LDA predicts that monoclinic GaInS₃ in Cm, #8 (under biaxial strain of +0.75% in the (010) plane) has an electron effective mass of 0.16 electron masses.
r²SCAN+rVV10 gives hexagonal TiSiC₂ in P-6m2, #187 a bulk modulus of 167 GPa.
PBE+U predicts that tetragonal MnCr₂F₁₂ in I-42d, #122 has a lattice constant a of 7.670 Å and a lattice constant c of 15.75 Å.
PET-MAD-S 1.6 (machine-learned potential) predicts that rhombohedral GaInPAs in R3m, #160 (under biaxial strain of +0.75% in the (0001) plane) (remark: without LO-TO splitting) has a highest zone-center phonon of 318 cm⁻¹.
PBE predicts that cubic Sn₄Ge₃C in P-43m, #215 has a density of states at the Fermi level of 0.113 states/eV per atom.
PBEsol predicts that SnCO4 in Cc (-1% biaxial strain in the (001) plane) has an energy relative to the unstrained cell of 1.038 meV/atom and a mean in-plane stress, positive in tension of -1.045 GPa.
PBEsol predicts that orthorhombic TiZr₂Sn₃O₉ in Amm2, #38 has a volume of 14 Å³ per atom.
r²SCAN predicts that PtOS in P4/nmm has a volume of 13 Å³ per atom.